Calculated properties

compound & space group & system & method & result \\
\hline
intermetallic Ca₂In₃ & #43 & - & DFT-PBEsol & lowest Γ-point phonon frequency excluding acoustic modes (imaginary reported as negative) 46.15 cm-1 \\
βII-lithium manganese orthosilicate & - & neutral O vacancy (site 3 of 3), 32-atom cell & DFT-r2SCAN & total magnetic moment per cell 20 μ_B; largest on-site spin moment 4.243 μ_B \\
Rh2AgSe4 & I41/amd & Te substituting for Se, 1 in 16 & TM & density of states within about 0.4 eV of the Fermi energy 0.492 states/eV per atom \\
AuAg4 & - & (110) film, about 9 Å thick ({210} on the underlying cubic axes) & DFT-PBEsol & work function 4.3 eV \\